## Sc2MgPt4Zn (space group R-3m)
r2SCAN results
mean ε2 over 800–2500 nm (interband only, no Drude term): 25

## CoRh2Ir (space group Cm)
r2SCAN results
calculated band gap Eg: 0.00 eV

## BaAg2SiO4 (space group I222)
r2SCAN results
electron band mass: 0.38 m0

## MgPd14In (space group P4/mmm)
r2SCAN results
average net Bader charge per Mg atom: 1.62 e
average net Bader charge per Pd atom: -0.18 e
average net Bader charge per In atom: 0.88 e

## NaLiPaBr6 (space group P-31c)
r2SCAN+rVV10 results
conduction-band density-of-states effective mass: 19 m0
effective density of states in the conduction band at 300 K: 2e+21 per cm³
gap to the next-higher conduction band in the same spin channel: 0.00 eV
opposite-spin CB edge relative to the overall CB minimum: 0.37 eV
hole DOS mass mdh: 27 m0
hole effective density of states (Nv) at 300 K: 3.4e+21 per cm³

## Ba2PtZn6 (space group P-3m1)
r2SCAN results
real part of the dielectric function at 633 nm: -8.2
Im(ε) at 633 nm: 16

## HfTaNb6 (space group Amm2)
r2SCAN results
hafnium 5d density of states at the Fermi energy per eV per hafnium atom: 1.15
tantalum 5d density of states at the Fermi energy per eV per tantalum atom: 1.11
niobium 4d density of states at the Fermi energy per eV per niobium atom: 1.15

## ordered Sr2.5Ca0.5Sb2 (space group C2/m)
r2SCAN+rVV10 results
energy separation ΔE to the next valence band: 0.95 eV

## AuAlSn (space group C2/m)
r2SCAN results
reflectance at a wavelength of 450 nm: 73 %
reflectance at a wavelength of 550 nm: 75 %
reflectance at a wavelength of 633 nm: 73 %
reflectance at a wavelength of 650 nm: 73 %

## Fr2Pt3S4 (space group Fmmm)
r2SCAN+rVV10 results
electron band mass: 1.10 m0

## Hf3WAl8 (space group R3m)
r2SCAN results
wavelength of the dip in reflectivity: 720 nm
R at the reflectance dip: 52 %

## Mg4RhCu (space group P4/mmm)
r2SCAN results
real part of the dielectric function at 633 nm: -8.4
Im(ε) at 633 nm: 16

## AgBiS2 (space group I41/amd)
r2SCAN results
conduction-band density-of-states effective mass: 1.3 m0
effective density of states in the conduction band at 300 K: 3.8e+19 per cm³
energy separation between the two lowest conduction bands: 0.00 eV
hole effective mass mp*: 0.45 m0
hole DOS mass mdh: 2.8 m0
hole effective density of states (Nv) at 300 K: 1.2e+20 per cm³

## Sr2Fe2(PO4)3F2 (space group P-1)
r2SCAN+U results
shear modulus G: 38.2 GPa
modulus of elasticity in tension: 96.9 GPa
transverse contraction ratio: 0.27
density: 3.75 g/cm^3
bulk modulus: 66.7 GPa
A^U: 0.81

## Ni2TaSn (space group P63/mmc)
r2SCAN results
plasma energy: 3.01 eV
√⟨v_F²⟩: 2.89 ×10⁵ m/s
product of electrical resistivity ρ and carrier mean free path λ: 16.4 ×10⁻¹⁶ Ω m²
lowest Drude plasma frequency: 2.84 eV
max. plasma freq.: 3.09 eV
electrical resistivity times electron mean free path (ρ·λ) for transport along the best axis: 16.0 ×10⁻¹⁶ Ω m²

## C4H4N4O2Zn (space group P21/c)
r2SCAN+rVV10 results
electron band mass: 6.90 m0

## SrIn2Ga2 (space group I4/mmm)
r2SCAN results
wavelength of the dip in reflectivity: 550 nm
R at the reflectance dip: 54 %

## Ru2CrAl (space group P4/mmm)
r2SCAN results
resistivity–mean free path product along the worst axis: 13.8 ×10⁻¹⁶ Ω m²

## Ba2CoTeO6 (space group C2/m)
r2SCAN+U results
largest sphere-integrated spin magnetisation: 2.64 μ_B

## Au3P11 (space group Cm)
r2SCAN results
elastic constant C44: 50.3 GPa
elastic constant C55: 39.2 GPa
elastic constant C66: 35.0 GPa
elastic constant C15: 14.0 GPa
elastic constant C25: -0.3 GPa
elastic constant C35: -0.1 GPa

## Sr2ThHfP4 (space group P2/m)
r2SCAN+rVV10 results
electric field gradient Vzz at Th: 5.87 ×10²¹ V/m²
Th quadrupolar asymmetry parameter ηQ: 0.27
absolute value of eQV_zz/h at the thorium nucleus: 442 MHz
highest Th NQR frequency: 131 MHz
electric field gradient Vzz at Hf: -5.43 ×10²¹ V/m²
Hf quadrupolar asymmetry parameter ηQ: 0.14

## C13H10ClN3O3 (space group P-1)
r2SCAN+rVV10 results
hole mass 20° off the a-axis: 1.0 m0
mh* at 5° from [1−10]: 3.2 m0

## Sr5In2P6 (space group Pbam)
r2SCAN+rVV10 results
energy separation ΔE to the next valence band: 0.00 eV

## Pb3ZrTi2O9 (space group Cm)
r2SCAN + spin-orbit coupling results
VB spin splitting: 12 meV
α (VB spin splitting): 0.39 eV Å
conduction-band spin splitting Δc: 0.00 meV
spin-splitting coefficient α for conduction electrons: 0.06 eV Å

## Pd9Ag2Sn (space group P4/mmm)
r2SCAN results
total DOS at the Fermi energy calculated with SOC: 0.83 per eV per atom

## C17H15NS (space group P21)
r2SCAN+rVV10 shifted to the HSE06 gap results
long-wavelength refractive index: 1.89
ε∞: 3.59
refractive index n (λ = 589 nm): 1.99
birefringence Δn at long wavelengths: 0.465
birefringence at 589 nm: 0.600
reciprocal dispersive power: 11

## AlSiPS (space group P3m1)
r2SCAN + spin-orbit coupling results
VB spin splitting: 0.00 meV
conduction-band spin splitting Δc: 0.00 meV

## Fe(NH3)3F3 (space group P21/c)
r2SCAN+U+rVV10 results
average net Bader charge per Fe atom: 2.00 e
average net Bader charge per N atom: -1.25 e
average net Bader charge per H atom: 0.46 e
average net Bader charge per F atom: -0.78 e

## SrAgAl2Si (space group Imm2)
r2SCAN results
real part of the dielectric function at 633 nm: 6.8
Im(ε) at 633 nm: 19

## MoP5O15 (space group P21/m)
r2SCAN+U+rVV10 results
shortest P–O distance: 1.45 Å
shortest Mo–O distance: 1.97 Å

## SrMg22Zn6 (space group Fm-3m)
r2SCAN results
strontium 4d density of states at the Fermi energy per eV per strontium atom: 1.21
zinc 3d density of states at the Fermi energy per eV per zinc atom: 0.004

## LaRhCuGa2 (space group I-4m2)
r2SCAN results
C_abs/V of a small sphere in water (400–700 nm): 24 μm²/μm³
C_abs/V of a small sphere in water (700–1350 nm): 6.3 μm²/μm³